Calculated properties

A Zn atom (bonded to 4 O; 3.02 Å from the defect) at interstitial H (charge -1; as a hydroxyl; nearest metals Zn at 2.4 Å, In at 2.5 Å, Zn at 2.6 Å, Zn at 3.0 Å and In at 3.0 Å) in amorphous phase of In-Ga-Zn-O with 2:1:2 cation stoichiometry was studied in r2SCAN (remark: such values missed their lab check; a learned potential made the glass; it may ionize in a larger cell; metals trap two of the electrons, and in HSE06 such forms are almost never as stable as charge +1; includes a lasting rearrangement of the glass; the sign means little, as η is near 1), where its QCC C_Q for Zn-67 equals 17.4 MHz and its η (EFG) equals 0.96.
A Zn atom (bonded to 4 O; 2.46 Å from the defect) at interstitial H (charge -1; as a hydroxyl; nearest metals Zn at 2.5 Å, Zn at 2.5 Å, Zn at 2.5 Å, Zn at 2.6 Å and Zn at 3.1 Å) in amorphous InZnO_x (In/Zn = 1/5) was studied in HSE06 on r2SCAN geometries (remark: such values missed their lab check; a learned potential made the glass; it may ionize in a larger cell; metals trap two of the electrons, and in HSE06 such forms are almost never as stable as charge +1), where its QCC C_Q for Zn-67 equals 14.3 MHz.
A Zn atom (bonded to 4 O at 1.95 to 2.01 Å) (the lower in coupling of 2 such) in amorphous GaZnO_x (Ga/Zn = 1/1) (defect-free, quenched sample 4) was studied in r2SCAN (remark: such values missed their lab check; a learned potential made the glass; the sign means little, as η is near 1), where its QCC C_Q for Zn-67 equals -13.1 MHz and its η (EFG) equals 0.98.
Within HSE06 on r2SCAN geometries, a Zn atom (bonded to 4 O; 3.05 Å from the defect) at an O vacancy (charge 0; the missing O was bonded to 2 In and 2 Zn; nearest metals In at 1.7 Å, Zn at 1.7 Å, In at 2.4 Å, Zn at 2.7 Å and Zn at 3.1 Å) in amorphous phase of In-Ga-Zn-O with 5:1:6 cation stoichiometry (remark: such values missed their lab check; a learned potential made the glass) is found to have a QCC C_Q for Zn-67 of 12.6 MHz.
A Zn atom (neighbours O at 1.91, 1.97 and 2.03 Å; H at 1.66 Å; nearest metal Zn at 2.83 Å; 1.66 Å from the defect) at an O vacancy holding one H (charge +1; as H on metal; the missing O was bonded to 4 Zn; nearest metals Zn at 1.7 Å, Zn at 1.9 Å, Zn at 2.1 Å, Zn at 2.4 Å and Zn at 3.4 Å) in amorphous GaZnO_x (Ga/Zn = 1/2) was studied in HSE06 on r2SCAN geometries (remark: such values missed their lab check; a learned potential made the glass; the sign means little, as η is near 1), where its QCC C_Q for Zn-67 equals 15.8 MHz and its η (EFG) equals 0.94.
Within LAK on r2SCAN geometries, a Zn atom (bonded to 4 O; 3.53 Å from the defect) at an O vacancy holding two H (charge 0; as two H on metals; the missing O was bonded to 4 In; nearest metals In at 2.2 Å, In at 2.3 Å, In at 2.4 Å, In at 2.8 Å and Zn at 3.0 Å) in amorphous phase of In-Ga-Zn-O with 2:1:3 cation stoichiometry (remark: such values missed their lab check; a learned potential made the glass) is found to have a QCC C_Q for Zn-67 of 10.5 MHz.
Within r2SCAN, a Zn atom (bonded to 4 O at 1.90 to 2.05 Å) in amorphous Ga-Zn oxide (Ga:Zn = 1:5) (defect-free, quenched sample 5) (remark: such values missed their lab check; a learned potential made the glass) is found to have a QCC C_Q for Zn-67 of 24.6 MHz and a η (EFG) of 0.41.
Within HSE06 on r2SCAN geometries, a Zn atom (bonded to 4 O at 1.89 to 2.10 Å) in amorphous InZnO_x (In/Zn = 2/1) (defect-free, quenched sample 6) (remark: such values missed their lab check; a learned potential made the glass) is found to have a QCC C_Q for Zn-67 of -27.4 MHz.